DFT results

According to r2SCAN, SrLa2Zn3 (space group P4/mmm) has a La quadrupolar coupling constant CQ (absolute value) of 15.8 MHz and a highest La NQR frequency of 3.39 MHz.
According to r2SCAN+rVV10, C6H4BO2Br (space group C2/c, No. 15) has an O quadrupolar coupling constant CQ (absolute value) of 7.98 MHz, a highest O NQR frequency of 2.39 MHz, an electric field gradient Vzz at Br of 48.4 ×10²¹ V/m², a quadrupole asymmetry parameter for bromine of 0.21, a Br quadrupolar coupling constant CQ (absolute value) of 361 MHz and a highest Br NQR frequency of 182 MHz.
At the r2SCAN level, CuMg3O4 (space group Pm-3m, No. 221) shows a Mg quadrupolar coupling constant CQ (absolute value) of 0.636 MHz and a highest Mg NQR frequency of 0.189 MHz.
According to r2SCAN+rVV10, LiBiSnCl6 (space group P-31c, No. 163) has a Cl quadrupolar coupling constant CQ (absolute value) of 19.5 MHz and a highest Cl NQR frequency of 10.7 MHz.
At the r2SCAN level, Pd9ZnAl2 (space group P4/mmm, No. 123) shows an Al quadrupolar coupling constant CQ (absolute value) of 0.424 MHz and a highest Al NQR frequency of 0.127 MHz.
According to r2SCAN, TiPd4In3 (space group P4/mmm, No. 123) has a Pd quadrupolar coupling constant CQ (absolute value) of 29.4 MHz and a highest Pd NQR frequency of 8.75 MHz.
According to r2SCAN, BaCaSn2 (space group Cmcm, No. 63) has a Ca quadrupolar coupling constant CQ (absolute value) of 0.890 MHz, a highest Ca NQR frequency of 0.189 MHz, an electric field gradient Vzz at Sn of -19.1 ×10²¹ V/m² and a quadrupole asymmetry parameter for tin of 0.64.
According to r2SCAN, Ca2HfSnO6 (space group P21/c, No. 14) has a Hf quadrupolar coupling constant CQ (absolute value) of 370 MHz, a highest Hf NQR frequency of 75.6 MHz, an electric field gradient Vzz at Sn of 1.74 ×10²¹ V/m² and a quadrupole asymmetry parameter for tin of 0.80.
At the r2SCAN level, Ba2ZnGe (space group P21/m, No. 11) shows a Ge quadrupolar coupling constant CQ (absolute value) of 19.1 MHz and a highest Ge NQR frequency of 3.19 MHz.
According to r2SCAN, NaLa(NH2)4 (space group Cc, No. 9) has a La quadrupolar coupling constant CQ (absolute value) of 15.8 MHz and a highest La NQR frequency of 3.24 MHz.
At the r2SCAN+U level, SrLaNiRuO6 (space group Pc, No. 7) shows a La quadrupolar coupling constant CQ (absolute value) of 49.6 MHz, a highest La NQR frequency of 9.96 MHz, an electric field gradient Vzz at Ni of -0.24 ×10²¹ V/m², a quadrupole asymmetry parameter for nickel of 0.58, a Ni quadrupolar coupling constant CQ (absolute value) of 0.933 MHz and a highest Ni NQR frequency of 0.492 MHz.
At the r2SCAN level, NiPd2Cu (space group P4/mmm, No. 123) shows a Pd quadrupolar coupling constant CQ (absolute value) of 33.9 MHz, a highest Pd NQR frequency of 10.0 MHz, an electric field gradient Vzz at Cu of -0.82 ×10²¹ V/m², a quadrupole asymmetry parameter for copper of 0.00, a Cu quadrupolar coupling constant CQ (absolute value) of 4.34 MHz and a highest Cu NQR frequency of 2.17 MHz.
According to r2SCAN+U, MnCrF4 (space group P21/c, No. 14) has a Cr quadrupolar coupling constant CQ (absolute value) of 17.2 MHz and a highest Cr NQR frequency of 8.58 MHz.
According to r2SCAN, NaH4F5 (space group I41/a, No. 88) has a H quadrupolar coupling constant CQ (absolute value) of 0.197 MHz and a highest H NQR frequency of 0.148 MHz.
According to r2SCAN, Ba2Ni2Cu (space group Immm, No. 71) has a Ni quadrupolar coupling constant CQ (absolute value) of 14.0 MHz, a highest Ni NQR frequency of 8.07 MHz, an electric field gradient Vzz at Cu of -5.46 ×10²¹ V/m², a quadrupole asymmetry parameter for copper of 0.95, a Cu quadrupolar coupling constant CQ (absolute value) of 29.1 MHz and a highest Cu NQR frequency of 16.6 MHz.
According to r2SCAN, ThCr2Si2-type BaRu2As2 has a Ru quadrupolar coupling constant CQ (absolute value) of 48.9 MHz, a highest Ru NQR frequency of 14.7 MHz, an electric field gradient Vzz at As of -1.92 ×10²¹ V/m², a quadrupole asymmetry parameter for arsenic of 0.00, an As quadrupolar coupling constant CQ (absolute value) of 14.4 MHz and a highest As NQR frequency of 7.21 MHz.